Compound & Symmetry & Theory & Thin-film extinction coefficient (k) at λ = 248 nm & Re(ñ) of the film at 248 nm \\
\hline
Cr$_{2}$O$_{4}$Si & No. 70 & r²SCAN+U with the gap of HSE06, with independent particles & 0.10 & 2.22 \\